Simulation summary

Task: estimate the PBE0-D3(BJ) result for the gas-phase reaction Se(SiH3)2 → Se(SiH3) + SiH3.
Answer: Se-Si internuclear distance to the outgoing ligand in the undissociated reactant 2.276 angstrom, overall Wiberg-Mayer bond order between the leaving ligand and the rest of the complex 1.00, relaxed force constant of the breaking bond 202 N/m, q_Bader(leaving ligand) in the reactant 0.62 e and electronic bond dissociation energy without fragment relaxation 335 kJ/mol